Computed values

Compound; Space group; Functional; Result
tetragonal WNbSi2P2; #99; DFT-r2SCAN; "cell length a 3.410 Å; unit-cell parameter c 7.594 Å; density 7.423 g cm⁻³; average nearest-neighbor distance ⟨dNN⟩ 2.538 Å; average nearest-neighbor distance around W (CN = 9) 2.595 Å"
tetragonal AlBN2; #115; DFT-r2SCAN; "cell length a 2.797 Å; unit-cell parameter c 8.200 Å"
hexagonal Hf5TiN6; #187; DFT-r2SCAN; "cell length a 3.114 Å; unit-cell parameter c 16.13 Å"
AuBi; P63/mmc; DFT-r2SCAN; "cell length a 4.607 Å; unit-cell parameter c 5.580 Å; density 13.15 g cm⁻³; average nearest-neighbor distance ⟨dNN⟩ 2.897 Å; minimum interatomic distance 2.790 Å"